First-principles data

At the r²SCAN level, YScAlN$_3$ (yttrium scandium aluminum nitride) in Cm (+3% uniaxial strain along [010]) shows a hole mass (harmonic mean over directions) of 0.430 m_e, an energy relative to the unstrained cell of 8.516 meV/atom and a uniaxial stress, positive in tension of 7.846 GPa.